Formula	Case	Method	Remark	log10 of the equilibrium site occupancy (fraction of sites) by the intact molecule at 250 °C, neglecting reactions
a-SiO$_{2}$ with a surface OH coverage of 4.1 per nm²	dicarbonyl(cyclopentadienyl)(ethyl)ruthenium adsorbed on a full inhibitor layer of (dimethylamino)trimethylsilane (bound by SiMe3(NMe2) + H* → SiC3H9* + C2H7N; 2.8 per nm²), less one molecule per cell,, 1.45 nm² slab cell, gas phase at 10 Pa	transition-state theory on rev-vdW-DF2//r2SCAN+rVV10	not checked against measurements; one patch of a glass that a learned potential made; the slab has a lower form; with estimated vibrations	-8.4